Simulation summary

[DFT (r2SCAN)] Zr3Gd4O12 (P-1): average QTAIM charge of Gd = 2.15 e, average QTAIM charge of Zr = 2.66 e, average QTAIM charge of O = -1.38 e
[hybrid DFT (HSE06)] NpSe2Br2 (C2/m): calculated minimum direct band gap = 1.57 eV
[DFT (r2SCAN)] GaSc6As2 (P-62m): average Bader volume per Sc atom = 14.1 Å³, average Bader volume per Ga atom = 34.4 Å³, average Bader volume per As atom = 33.3 Å³
[DFT (r2SCAN)] In6Sr2Ba (P6/mmm): first-neighbor distance r(In–In) = 2.78 Å, shortest Sr–In distance = 3.73 Å, shortest Ba–In distance = 3.75 Å
[r²SCAN+U] SrCoAsO5H (P2_12_12_1): magnitude of CQ(Co) = 104 MHz, position of the highest-frequency peak in the cobalt NQR spectrum = 22.1 MHz, H-site Vzz = 3.65 ×10²¹ V/m², H quadrupolar asymmetry parameter ηQ = 0.02, magnitude of CQ(H) = 0.252 MHz, position of the highest-frequency peak in the hydrogen NQR spectrum = 0.190 MHz
[DFT (r2SCAN)] ScFrS2 (R-3m): electronic band gap at the r2SCAN level without SOC = 1.94 eV
[DFT (r2SCAN)] Zr4N3 (C2/m): position of the reflectivity dip = 700 nm, reflectivity at the dip = 55 %
[DFT (r2SCAN)] NaSr3NbO6 (R-3c): O-site Vzz = -0.74 ×10²¹ V/m², O quadrupolar asymmetry parameter ηQ = 0.81, magnitude of CQ(O) = 0.458 MHz, position of the highest-frequency peak in the oxygen NQR spectrum = 0.125 MHz
[r²SCAN+U] FeZnAc2O6 (C2/m): magnetic moment at the Zn site = -0.05 Bohr magnetons, magnetic moment at the Fe site = 3.59 Bohr magnetons
[DFT (r2SCAN)] Mo2W3V2 (C2/m): real part ε1 of the complex permittivity for 633 nm light = -0.49, dielectric loss factor ε″ at 633 nm wavelength = 26
[DFT (r2SCAN)] Nb6Ta5Hf (Immm): elastic stiffness constant C44 = 36.9 GPa, elastic stiffness constant C55 = 50.9 GPa, elastic stiffness constant C66 = 38.6 GPa
[DFT (r2SCAN)] Sc14HfTi (Amm2): DOS at EF with SOC = 0.90 per eV per atom, E_coh (SOC) = 4.15 eV atom⁻¹
[DFT (r2SCAN)] Ni5Ba2Ge4 (C2/m): elastic stiffness constant C11 = 145 GPa, elastic stiffness constant C12 = 6.9 GPa, elastic stiffness constant C13 = 53.6 GPa, elastic stiffness constant C22 = 136 GPa, elastic stiffness constant C23 = 61.9 GPa, elastic stiffness constant C33 = 102 GPa
[DFT (r2SCAN)] SnCu2Ba (P6_3/mmc): average Bader volume per Ba atom = 30.7 Å³, average Bader volume per Cu atom = 19.0 Å³, average Bader volume per Sn atom = 30.8 Å³
[r²SCAN + spin-orbit coupling] VMn2O6 (P4_2/mnm): orbital magnetic moment of manganese with spins along c = -0.015 Bohr magnetons, orbital magnetic moment of vanadium with spins along c = -0.016 Bohr magnetons, manganese orbital moment m_orb for S ∥ a = -0.016 Bohr magnetons, vanadium orbital moment m_orb for S ∥ a = -0.017 Bohr magnetons
[DFT (r2SCAN)] GaCu2OsSc4 (R-3m): position of the reflectivity dip = 670 nm, reflectivity at the dip = 35 %